Simulation summary

Compound	Functional	Smallest bond length between C of the adsorbate and Ir of the surface [angstrom]	Smallest bond length between I of the adsorbate and Ir of the surface [angstrom]	Longest intra-adsorbate C-H bond length [angstrom]	C–C bond distance in the adsorbate [angstrom]	Carbon–iodine bond length in the adsorbate [angstrom]
CH2CH2I adsorbed on Ir(111)	rev-vdW-DF2	2.13	2.65	1.11	1.50	2.21